HgAlTlSnBr₄ (Cm) | r²SCAN (remark: doubtful: it includes the strain energy of another functional's geometry) | enthalpy of mixing ΔH_mix from the C2/m end members HgTl₂SnBr₄ and HgAl₂SnBr₄ 3.273 meV atom⁻¹